{"compound": "Pd6GeSi2", "space_group": "P-6", "method": "revPBE", "remark": "doubtful: it includes the strain energy of another functional's geometry", "enthalpy of formation [eV atom⁻¹]": -0.60}